DFT results

Crystal  System  Functional  Remark  NQCC C_Q for ¹⁷O [MHz]
amorphous InGaZnO4  O atom (bonded to 3 In and 1 Ga; 3.40 Å from the defect) at an O vacancy holding one H (charge -1; as H on metal; the missing O was bonded to 3 In and 1 Ga; nearest metals In at 1.6 Å, In at 1.8 Å, In at 2.2 Å, Zn at 3.5 Å and Ga at 3.6 Å)  LAK on r2SCAN geometries  such values missed their lab check; a learned potential made the glass; metals trap two of the electrons, and in HSE06 such forms are almost never as stable as charge +1  1.56
a-In–Ga–Zn–O with cation ratio In:Ga:Zn = 1:1:4  O atom (bonded to 2 Ga and 1 Zn at 1.85 to 2.06 Å), sample 2, generated by quenching, no defect introduced  LAK on r2SCAN geometries  such values missed their lab check; a learned potential made the glass  -3.52